DFT results

crystal  symmetry  functional  colour parameter L*  CIELAB red-green coordinate a*  color parameter b*  C* (CIELAB color)
La3Pd3Al8  Immm, no. 71  DFT-r2SCAN  81  1  -1  1
Ca3ScPt4  P4/mmm  DFT-r2SCAN  86  0.00  13  13
C15 CaAl2  Fd-3m, no. 227  DFT-r2SCAN  77  8  -9  12
Mg2TiRh4In  P4/mmm  DFT-r2SCAN  78  -1  1  2